Calculated properties

With ωB97X-D3(BJ), we obtain for the product complex of the gas-phase protolysis Ru(EtCp)(dmpd) + CH3OH → Ru(CH3O)(EtCp) + Hdmpd (singlet; Hdmpd: 2,4-dimethyl-1,3-pentadiene, dmpd: 2,4-dimethylpentadienyl) an entropy difference ΔS vs. free reactants (298 K, 1 bar) of -179.0 J/(mol K) and a Hirshfeld fragment charge (first reactant) of 0.30 e.

With ωB97X-D3(BJ), we obtain for the product complex for WF6 + Si(NH2)4 → W(NH2)F5 + SiF(NH2)3 in the gas phase (singlet; second reactant: a molecular model of an amino group; surface modeled: silicon nitride) an entropy difference ΔS vs. free reactants (298 K, 1 bar) of -119.6 J/(mol K) and a Hirshfeld fragment charge (first reactant) of -0.27 e.